Relaxed structures from a DFT study of Ga on P's site at the B core of the 30° Shockley partial in BP (F-43m)

They can include metastable forms and reference structures, such as a clean host or a free molecule. Learned potentials proposed many of the starting structures, and made any amorphous part.

The defect in the dipole's cell (B288GaP287), relaxed in r2SCAN:
576
Lattice="17.1489 -15.7539 0.7958 16.2748 15.7539 -0.6512 0 0 12.8304" pbc="T T T"
B 10.004 5.543 -0.209
P 10.007 7.53 -0.238
B 11.879 8.182 -0.151
B 22.993 8.19 -0.202
P 13.769 4.906 -0.099
P 19.331 4.913 -0.082
B 15.623 5.56 -0.079
B 21.167 5.577 -0.127
P 15.607 7.524 -0.093
P 21.152 7.529 -0.138
B 17.46 8.178 -0.091
P 17.466 10.14 -0.071
P 11.896 10.158 -0.132
B 13.77 10.804 -0.077
B 19.316 10.792 -0.09
P 17.54 2.29 -0.009
B 13.817 2.942 -0.044
B 19.371 2.954 -0.034
P 13.816 12.771 -0.016
P 19.341 12.754 -0.038
B 15.688 13.429 0.007
P 10.335 -0.369 0.147
P 15.792 -0.333 0.09
P 21.323 -0.313 0.111
B 12.127 0.312 0.078
B 17.621 0.326 0.075
B 23.099 0.363 0.084
B 10.368 -2.345 0.242
B 21.471 -2.279 0.239
P 23.426 -5.558 0.381
B 8.579 -5.027 0.374
P 8.581 -3.116 0.372
P 6.719 -5.629 0.464
B 25.307 -4.907 0.491
P 25.316 -2.927 0.461
B 4.905 -2.348 0.57
B 27.216 -2.276 0.736
P 4.956 -0.353 0.702
B 3.174 0.333 0.783
P 32.957 -0.337 0.916
B 31.137 0.333 0.955
P 3.361 2.31 0.955
B 5.262 2.95 1.032
P 27.347 -0.299 1.073
P 5.303 4.92 1.104
B 27.588 3.016 1.213
P 27.613 4.959 1.246
B 7.187 5.547 1.262
B 9.075 8.194 1.34
P 9.144 2.238 1.433
P 25.756 2.382 1.394
P 10.962 4.896 1.429
B 23.928 5.603 1.363
P 23.922 7.545 1.372
B 11.002 2.926 1.494
B 22.124 2.979 1.505
P 16.557 4.906 1.534
P 22.095 4.932 1.465
B 12.825 5.558 1.486
B 18.401 5.564 1.522
P 12.814 7.528 1.469
P 18.384 7.523 1.509
B 14.677 8.18 1.506
B 20.229 8.177 1.478
P 14.69 10.147 1.528
P 20.23 10.131 1.495
B 16.551 10.801 1.543
P 7.673 -0.542 1.597
P 14.761 2.286 1.585
P 20.302 2.3 1.574
B 16.602 2.944 1.583
P 16.591 12.766 1.599
B 18.447 13.426 1.591
P 14.959 -13.437 1.742
B 16.817 -12.773 1.739
P 13.026 -0.345 1.716
P 18.552 -0.329 1.696
P 24.044 -0.284 1.681
B 9.384 0.29 1.717
B 14.855 0.322 1.687
B 20.363 0.333 1.677
P 16.863 -10.809 1.801
B 18.725 -10.155 1.823
B 13.18 -10.144 1.845
P 18.744 -8.188 1.85
B 15.033 -7.532 1.841
P 15.02 -5.572 1.834
B 16.865 -4.915 1.827
P 11.29 -2.982 1.848
P 16.823 -2.953 1.783
B 13.114 -2.308 1.791
B 18.664 -2.294 1.786
P 13.188 -8.189 1.867
B 20.607 -7.537 1.895
P 20.601 -5.566 1.882
B 11.32 -4.941 1.884
B 22.463 -4.907 1.946
P 22.43 -2.934 1.885
B 24.282 -2.244 1.942
P 24.354 -8.217 2.04
B 9.496 -7.566 1.961
P 9.491 -5.624 1.97
B 7.649 -2.438 1.963
B 25.742 0.525 1.976
P 26.242 -5.577 2.121
B 5.798 -4.981 2.091
P 5.81 -3.037 2.124
B 28.121 -4.933 2.259
P 28.161 -2.959 2.324
B 6.027 0.295 2.276
B 30.058 -2.319 2.392
P 2.264 -0.341 2.368
B 0.446 0.332 2.409
P 30.237 -0.337 2.547
B 28.456 0.333 2.615
P 6.212 2.258 2.628
P 28.507 2.328 2.76
B 8.13 2.865 2.945
P 8.132 4.867 2.91
B 26.695 5.615 2.871
B 24.831 3.112 2.96
P 24.836 5.013 2.96
B 10.007 5.541 3.001
P 10.008 7.528 2.973
B 22.999 8.183 3.003
P 11.96 2.273 3.145
P 23.047 2.333 3.106
P 13.767 4.904 3.11
P 19.334 4.913 3.126
B 15.621 5.56 3.129
B 21.171 5.579 3.079
P 15.607 7.524 3.114
P 21.154 7.531 3.069
B 11.879 8.183 3.059
B 17.46 8.179 3.116
P 17.47 10.143 3.136
P 11.896 10.16 3.079
B 13.769 10.804 3.135
B 19.322 10.797 3.116
B 23.082 0.349 3.234
P 17.542 2.29 3.2
B 13.811 2.939 3.166
B 19.375 2.953 3.173
P 13.813 12.772 3.197
P 19.357 12.76 3.165
B 15.683 13.43 3.22
P 17.723 -13.438 3.332
P 15.8 -0.333 3.301
P 21.294 -0.317 3.3
B 12.069 0.311 3.308
B 17.624 0.326 3.287
B 14.068 -12.764 3.373
B 19.596 -12.776 3.361
P 14.098 -10.803 3.429
P 19.648 -10.811 3.428
B 15.947 -10.149 3.416
P 15.96 -8.186 3.441
B 17.813 -7.532 3.449
P 17.802 -5.568 3.441
B 14.091 -4.92 3.438
P 14.051 -2.96 3.397
P 19.612 -2.95 3.415
B 15.884 -2.297 3.376
B 21.456 -2.281 3.443
P 10.234 -0.376 3.377
B 21.523 -10.167 3.492
P 10.425 -8.202 3.54
P 21.545 -8.191 3.515
B 12.265 -7.538 3.482
P 12.254 -5.584 3.477
B 19.654 -4.914 3.465
B 10.353 -2.331 3.454
B 23.417 -7.541 3.609
P 23.423 -5.553 3.582
B 8.554 -4.962 3.587
P 8.541 -3.001 3.588
P 25.306 -2.878 3.624
P 6.717 -5.623 3.672
B 25.298 -4.878 3.668
B 4.938 -2.35 3.774
B 27.237 -2.27 3.918
P 5.076 -0.371 3.883
B 25.794 0.528 3.866
B 3.246 0.323 3.961
P 32.944 -0.337 4.146
P 27.477 -0.299 4.171
B 31.125 0.334 4.188
P 3.374 2.304 4.154
B 5.269 2.943 4.229
P 5.308 4.918 4.307
B 27.612 3.029 4.39
P 27.622 4.968 4.445
P 25.789 2.392 4.456
B 7.189 5.548 4.467
B 9.07 8.209 4.541
P 10.957 4.889 4.639
B 23.929 5.617 4.593
P 23.921 7.554 4.595
P 9.118 2.228 4.65
B 10.99 2.916 4.704
B 22.131 2.976 4.714
P 16.558 4.907 4.741
P 22.098 4.935 4.674
B 12.822 5.553 4.694
B 18.401 5.564 4.728
P 12.814 7.524 4.675
P 18.383 7.523 4.716
B 14.678 8.177 4.714
B 20.226 8.18 4.683
P 14.693 10.145 4.734
P 20.226 10.131 4.703
B 16.554 10.8 4.749
P 24.179 -0.269 4.763
P 14.764 2.286 4.792
P 20.309 2.3 4.784
B 16.604 2.945 4.79
P 16.596 12.765 4.803
B 18.454 13.425 4.794
P 13.043 -0.343 4.908
P 18.562 -0.328 4.91
B 14.864 0.323 4.886
B 20.383 0.335 4.888
P 14.96 -13.434 4.956
B 16.818 -12.77 4.952
P 16.864 -10.806 5.011
B 18.726 -10.152 5.032
B 13.187 -10.137 5.05
B 15.036 -7.529 5.05
P 15.022 -5.57 5.043
B 16.866 -4.913 5.036
P 11.294 -2.981 5.049
P 16.824 -2.951 4.994
B 13.118 -2.307 4.995
B 18.665 -2.292 4.997
B 9.276 0.278 4.987
P 13.192 -8.184 5.074
P 18.745 -8.184 5.058
B 20.609 -7.532 5.103
P 20.606 -5.559 5.089
B 11.323 -4.939 5.086
B 22.471 -4.896 5.15
P 22.445 -2.919 5.085
B 24.31 -2.225 5.129
P 24.354 -8.213 5.245
B 9.498 -7.563 5.157
P 9.493 -5.623 5.159
P 26.232 -5.55 5.319
B 5.793 -4.985 5.303
B 7.623 -2.43 5.26
P 5.798 -3.044 5.35
B 28.114 -4.921 5.467
P 28.149 -2.944 5.534
B 5.912 0.313 5.55
B 30.044 -2.311 5.604
P 2.295 -0.342 5.554
B 0.478 0.333 5.6
P 7.613 -0.538 5.664
P 30.168 -0.325 5.776
B 28.332 0.36 5.843
P 6.187 2.271 5.85
P 28.472 2.339 5.969
B 24.896 2.984 6.144
P 8.127 4.872 6.119
B 26.704 5.611 6.076
B 8.12 2.875 6.156
P 24.868 4.948 6.157
B 10.004 5.544 6.205
P 10.007 7.532 6.174
B 22.993 8.194 6.211
P 11.97 2.274 6.349
P 23.079 2.327 6.3
P 13.77 4.906 6.317
P 19.332 4.915 6.332
B 15.623 5.561 6.337
B 21.166 5.588 6.279
P 15.607 7.525 6.322
P 21.151 7.536 6.273
B 11.879 8.183 6.262
B 17.46 8.178 6.325
P 17.467 10.141 6.345
P 11.897 10.159 6.279
B 13.771 10.804 6.337
B 19.317 10.793 6.326
B 23.225 0.367 6.382
P 17.543 2.291 6.407
B 13.816 2.942 6.372
B 19.375 2.954 6.378
P 13.819 12.771 6.397
P 19.341 12.755 6.377
B 15.691 13.43 6.422
P 17.734 -13.437 6.536
P 15.797 -0.332 6.512
P 21.382 -0.311 6.479
B 12.126 0.312 6.495
B 17.63 0.327 6.497
B 14.053 -12.766 6.583
B 19.605 -12.777 6.564
P 14.094 -10.803 6.638
P 19.652 -10.81 6.633
B 15.947 -10.148 6.624
P 15.962 -8.184 6.649
P 17.807 -5.564 6.649
B 14.09 -4.918 6.647
P 14.05 -2.957 6.607
P 19.625 -2.94 6.621
B 15.886 -2.296 6.586
B 21.477 -2.274 6.646
P 10.334 -0.368 6.563
B 21.526 -10.168 6.697
P 10.423 -8.196 6.747
P 21.547 -8.189 6.721
B 12.265 -7.536 6.69
B 17.816 -7.529 6.658
P 12.251 -5.581 6.686
B 19.662 -4.907 6.673
B 10.368 -2.345 6.658
B 23.418 -7.537 6.816
P 23.423 -5.545 6.79
B 8.579 -5.026 6.79
P 8.581 -3.115 6.787
P 25.299 -2.856 6.843
P 6.719 -5.626 6.879
B 25.294 -4.864 6.878
B 4.905 -2.348 6.985
B 27.218 -2.256 7.138
P 4.956 -0.353 7.117
B 3.174 0.333 7.199
P 32.968 -0.337 7.333
B 31.154 0.335 7.37
P 3.361 2.311 7.371
B 5.262 2.952 7.448
P 27.395 -0.282 7.459
P 5.304 4.923 7.52
B 27.605 3.032 7.621
P 27.623 4.971 7.659
B 7.187 5.551 7.676
B 9.073 8.205 7.744
P 9.143 2.239 7.849
P 25.771 2.423 7.775
P 10.962 4.898 7.843
B 23.933 5.618 7.776
P 23.923 7.555 7.788
B 11.001 2.926 7.909
B 22.13 3.008 7.892
P 16.558 4.907 7.949
P 22.098 4.951 7.864
B 12.824 5.558 7.901
B 18.403 5.564 7.936
P 12.814 7.529 7.883
P 18.385 7.523 7.924
B 14.677 8.18 7.922
B 20.23 8.177 7.893
P 14.69 10.148 7.943
P 20.23 10.131 7.91
P 7.673 -0.542 8.012
P 24.097 -0.242 8.048
P 14.762 2.286 8.001
P 20.319 2.309 7.982
B 16.605 2.944 7.998
B 16.551 10.801 7.959
P 16.591 12.766 8.015
B 18.447 13.426 8.008
P 13.027 -0.344 8.132
P 18.596 -0.324 8.109
B 9.383 0.29 8.133
B 14.857 0.323 8.103
B 20.436 0.346 8.08
P 14.966 -13.434 8.158
B 16.822 -12.77 8.156
P 16.867 -10.806 8.217
B 18.728 -10.152 8.239
P 15.026 -5.567 8.25
B 16.872 -4.909 8.244
P 16.834 -2.946 8.202
B 13.115 -2.307 8.207
B 18.683 -2.287 8.205
B 13.188 -10.136 8.26
P 13.193 -8.182 8.282
P 18.748 -8.183 8.266
B 15.038 -7.527 8.257
B 20.612 -7.53 8.31
P 20.61 -5.556 8.297
B 11.322 -4.938 8.3
P 11.291 -2.98 8.264
P 22.448 -2.913 8.299
B 25.799 0.564 8.28
B 9.499 -7.561 8.377
P 9.492 -5.62 8.386
B 22.473 -4.892 8.361
B 7.649 -2.438 8.378
B 24.296 -2.21 8.364
P 24.355 -8.211 8.453
P 26.239 -5.559 8.519
B 5.799 -4.981 8.507
P 5.81 -3.037 8.54
B 28.121 -4.929 8.666
P 28.161 -2.958 8.728
B 6.026 0.295 8.692
B 30.06 -2.319 8.804
P 2.265 -0.342 8.786
B 0.448 0.332 8.828
P 30.251 -0.34 8.96
B 28.473 0.328 9.016
P 6.212 2.259 9.043
P 28.508 2.324 9.171
P 8.132 4.868 9.324
B 26.7 5.621 9.285
B 8.13 2.866 9.359
B 24.84 3.131 9.356
P 24.842 5.026 9.374
B 10.005 5.544 9.413
P 10.006 7.533 9.383
B 23 8.183 9.421
B 23.14 0.495 9.541
P 23.043 2.399 9.491
P 13.767 4.905 9.525
P 19.337 4.913 9.539
B 15.621 5.56 9.544
B 21.175 5.576 9.492
P 15.607 7.525 9.529
P 21.156 7.529 9.484
B 11.878 8.185 9.472
B 17.461 8.179 9.532
P 11.893 10.162 9.491
B 13.767 10.805 9.549
B 19.322 10.795 9.532
P 11.96 2.274 9.56
P 17.549 2.291 9.612
B 13.812 2.939 9.581
B 19.381 2.953 9.585
P 17.469 10.142 9.551
P 13.81 12.772 9.612
P 19.357 12.759 9.581
B 15.681 13.429 9.636
P 17.724 -13.437 9.749
P 15.811 -0.332 9.711
P 21.376 -0.287 9.742
B 12.068 0.312 9.722
B 17.644 0.328 9.694
B 14.069 -12.764 9.788
B 19.597 -12.775 9.777
P 14.099 -10.802 9.844
P 19.649 -10.809 9.844
B 15.949 -10.147 9.832
P 14.054 -2.958 9.812
P 19.641 -2.931 9.837
B 15.889 -2.295 9.79
P 10.233 -0.375 9.792
B 21.524 -10.165 9.907
P 15.963 -8.183 9.857
P 21.547 -8.188 9.93
B 12.267 -7.535 9.898
B 17.818 -7.527 9.865
P 12.256 -5.582 9.892
P 17.811 -5.56 9.857
B 14.093 -4.918 9.853
B 19.669 -4.902 9.883
B 10.353 -2.331 9.87
B 21.504 -2.256 9.871
P 10.428 -8.197 9.956
B 23.419 -7.537 10.024
P 23.43 -5.545 9.997
B 8.554 -4.962 10.004
P 8.541 -3.001 10.003
P 6.717 -5.623 10.089
B 25.309 -4.881 10.077
P 25.323 -2.881 10.064
B 25.847 0.545 10.064
B 4.938 -2.35 10.191
B 27.244 -2.293 10.326
P 5.076 -0.372 10.299
B 3.246 0.323 10.378
P 27.461 -0.325 10.559
P 32.94 -0.337 10.565
B 31.118 0.332 10.608
P 3.374 2.304 10.57
B 5.269 2.942 10.644
P 5.308 4.918 10.722
P 25.754 2.354 10.848
B 27.598 3.007 10.801
P 27.611 4.956 10.859
B 7.189 5.547 10.881
B 23.931 5.609 11.012
P 23.923 7.549 11.014
B 9.072 8.204 10.956
P 9.118 2.229 11.065
B 10.989 2.917 11.118
B 22.13 2.977 11.135
P 10.956 4.892 11.053
P 22.098 4.933 11.095
B 12.821 5.554 11.109
B 18.403 5.563 11.143
P 12.813 7.526 11.09
P 18.384 7.522 11.131
B 14.677 8.178 11.129
B 20.228 8.175 11.1
P 14.691 10.145 11.15
P 20.227 10.128 11.12
P 14.765 2.286 11.205
P 20.308 2.305 11.2
B 16.605 2.945 11.203
P 16.559 4.907 11.155
B 16.552 10.799 11.165
P 16.594 12.765 11.219
B 18.452 13.425 11.209
P 13.044 -0.343 11.319
P 18.573 -0.326 11.319
Ga 24.185 -0.291 11.282
B 14.867 0.323 11.295
B 20.398 0.343 11.308
P 14.955 -13.436 11.373
B 16.815 -12.771 11.369
P 16.863 -10.806 11.427
B 18.726 -10.151 11.447
P 16.828 -2.95 11.407
B 13.118 -2.307 11.408
B 18.672 -2.29 11.411
B 9.275 0.278 11.402
B 13.181 -10.146 11.465
P 13.188 -8.189 11.489
P 18.747 -8.182 11.474
B 15.034 -7.532 11.465
B 20.613 -7.53 11.518
P 15.022 -5.571 11.458
P 20.614 -5.554 11.506
B 11.322 -4.94 11.501
B 16.868 -4.913 11.451
P 11.294 -2.982 11.463
P 22.486 -2.899 11.527
B 9.498 -7.565 11.574
P 9.493 -5.624 11.574
B 22.483 -4.891 11.571
B 24.416 -2.344 11.646
P 24.355 -8.214 11.66
P 26.235 -5.559 11.737
B 5.793 -4.985 11.719
B 7.623 -2.431 11.676
P 5.798 -3.045 11.766
B 28.114 -4.926 11.884
P 28.148 -2.951 11.953
B 30.039 -2.314 12.021
P 2.293 -0.343 11.97
B 0.474 0.331 12.017
B 5.912 0.313 11.965
P 7.613 -0.538 12.08
P 30.14 -0.329 12.191
B 28.28 0.351 12.264
P 6.188 2.271 12.265
P 28.45 2.327 12.387
P 8.127 4.871 12.534
B 26.695 5.596 12.493
B 8.12 2.874 12.571
B 24.875 2.931 12.578
P 24.863 4.917 12.576
P 23.047 2.299 12.736
P 11.97 2.275 12.763
P 17.731 -13.438 12.951
B 14.04 -12.774 12.997
B 19.603 -12.778 12.979
P 19.651 -10.812 13.048
B 15.942 -10.153 13.039
P 14.047 -2.959 13.02
P 19.621 -2.946 13.036
B 15.882 -2.297 12.998
P 14.087 -10.809 13.053
B 21.525 -10.171 13.112
P 15.958 -8.188 13.064
P 21.546 -8.194 13.137
B 12.261 -7.543 13.105
B 17.812 -7.533 13.072
P 12.248 -5.586 13.1
P 17.804 -5.568 13.063
B 14.087 -4.921 13.061
B 19.659 -4.912 13.088
P 10.418 -8.206 13.163
B 23.417 -7.545 13.233
